Computed values

Compound	Space group	System	Functional	Remark	Result
SbVSe₄	Imma, orthorhombic	-	GGA-PBE	-	N(E) within ~0.4 eV of EF 0.455 states/eV per atom
Sc₂TaNbO₈	Cm, monoclinic	-	MACE-MPA-0+D3(BJ) (machine-learned potential)	-	modulus of rigidity (Hill average) 52.44 GPa; E_VRH 141.4 GPa; frequency of the highest optical mode at Γ in the computed cell 840.2 cm-1; Poisson's ratio (Hill) 0.349; longitudinal sound speed in the polycrystalline material 6.795 km s⁻¹; transverse elastic wave velocity in the polycrystal 3.275 km s⁻¹
ordered Ge₁.₅Si₁.₅N₄	Imm2, orthorhombic	neutral oxygen interstitial defect, supercell size: 28 atoms	BLYP+D3	-	calculated width of the largest electronic gap close to EF 1.087 eV; calculated occupied-unoccupied gap 1.087 eV
HfTa2NbC4	Cmmm	Zr substituting for Ta, 25% Zr	LDA+SOC	-	N(E) within ~0.4 eV of EF 0.308 states/eV per atom
TaNbB2	Amm2	-	GGA-PBE	-	N(E) within ~0.4 eV of EF 0.217 states/eV per atom
Ba₃TiMoO₈	R3m, rhombohedral	neutral barium vacancy (6-fold site), supercell size: 26 atoms	GGA-PBEsol	-	total spin magnetic moment of the cell 2 Bohr magnetons; maximum local spin moment 0.478 Bohr magnetons
ordered Sn₀.₁₂₅Ge₀.₈₇₅	P3m1, trigonal	neutral germanium vacancy (site 3 of 7), supercell size: 32 atoms, chemical potential limit: Sn-rich	GGA-PBE	doubtful: it includes the strain energy of another functional's geometry	defect formation enthalpy ΔHf 1.75 eV
In₃GaSe₃S	P3m1, trigonal	substitutional mercury on the gallium site, 1-in-4 replacement	RPBE+D3	doubtful	calculated width of the largest electronic gap close to EF 0.346 eV
2H-AlP(11-20)	-	3.9 Å thick film	rSCAN	-	VBM depth below vacuum 6.27 eV
rhombohedral MoS₂	-	ultrathin sheet, 3-layer slab	PBE+D3(BJ)	-	cleavage energy Ecl 0.55 J/m^2
ZrWGe₂Si₂(010)	Amm2, orthorhombic	9.5 Å thick film	PW91	doubtful: it includes the strain energy of another functional's geometry	specific surface energy 1.41 J/m^2
NbSSe	-	P substituting for Se in a sheet, 1 in 12	GGA-PBE	doubtful	work function Φ 5.72 eV
Sc₂In₂AlN₅	Imm2, orthorhombic	-	optB88-vdW	doubtful: it includes the strain energy of another functional's geometry	formation energy from the elements -0.97 eV/atom
MoSi3C4	P3m1	neutral C vacancy (site 1 of 4), 32-atom cell	r²SCAN	-	average outward relaxation of the first-neighbor shell around the defect -0.127 Å; maximum host-atom displacement 0.194 Å
rock-salt ScN(001)	Fm-3m, cubic	9.0 Å thick film	PW91	-	electron affinity (EA) 3.20 eV
diamond-cubic Ge	Fd-3m	(001) surface, 8.5 Å film, hydrogen-capped	GGA-PBE	-	electron affinity (EA) 3.59 eV
Cs₃BrI₂(100)	Cmmm, orthorhombic	12.6 Å thick film	PBE0@PBE	-	electron affinity (EA) 0.84 eV
MgZnGe₂O₄	Pm, monoclinic	-	GGA-PBEsol	-	atomic volume 13.9 Å3/atom
YPd₂Sb₂(100)	P4/nmm, tetragonal	4.5 Å thick film	GGA-PBEsol	doubtful: it includes the strain energy of another functional's geometry	specific surface energy 0.67 J/m^2
Al4GaN5	R3m	neutral Ga-on-Al antisite (site 2 of 4), 40-atom cell	GGA-PBEsol	-	average outward relaxation of the first-neighbor shell around the defect 0.045 Å; maximum host-atom displacement 0.054 Å
TaNbVN₃	P3m1, trigonal	neutral antisite niobium on the vanadium sublattice, supercell size: 24 atoms	LDA	-	N(E) within ~0.4 eV of EF 0.144 states/eV per atom
ZrTiGe2Si2	C2	Al substituting for Si (10-fold site), 8.33% Al	r²SCAN	-	N(E) within ~0.4 eV of EF 0.341 states/eV per atom
ordered Sn₀.₃₇₅Ge₀.₆₂₅	Pm, monoclinic	substitutional antimony on the tin site (site 6 of 6), 8.33% Sb-doped	r²SCAN	-	N(E) within ~0.4 eV of EF 0.156 states/eV per atom
β-Ga2O3	C2/m	(100) surface, 6.0 Å film	vdW-DF2	doubtful: it includes the strain energy of another functional's geometry	specific surface energy 0.45 J/m^2
PtSe2	-	sheet	GGA-PBEsol	-	lattice parameter a 3.701 Å; geometric thickness (center to center of the outermost atoms) 2.593 Å
MgRuSn4	I4/mcm	neutral Ru vacancy, 24-atom cell, from the pure elements	GGA-PBEsol	doubtful: it includes the strain energy of another functional's geometry	defect formation enthalpy ΔHf 2.06 eV
YInScAlO6	R3	Zn substituting for Al, 1 in 4	r2SCAN+D3(BJ)	doubtful: it includes the strain energy of another functional's geometry	substitution energy 6.37 eV
AgO	P4₂/mmc, tetragonal	substitutional lithium on the silver site, 25% Li-doped	TPSS	doubtful: the average over energy may be far from the value at the Fermi level itself, and can even change the other way	N(E) within ~0.4 eV of EF 0.340 states/eV per atom
TiNbO₄	Cmmm, orthorhombic	neutral titanium vacancy, 24-atom supercell, elemental reference states	LDA	-	defect formation enthalpy ΔHf 5.04 eV
Fe₂TeO₆	P4₂/mnm, tetragonal	neutral fluorine interstitial defect, 36-atom supercell, elemental reference states	GGA-PBE	not the ground state	defect formation enthalpy ΔHf 0.88 eV
HfZrVN₃	P3m1, trigonal	-	PET-OMat-S (machine-learned potential)	-	modulus of rigidity (Hill average) 130.8 GPa; E_VRH 330.4 GPa; second-order elastic constant C11 383.6 GPa; second-order elastic constant C12 139.2 GPa; second-order elastic constant C13 165.7 GPa; second-order elastic constant C33 384.0 GPa
Li₉Sb₂As	Cmcm, orthorhombic	-	GGA-PBEsol	-	electron effective mass 0.27 m_0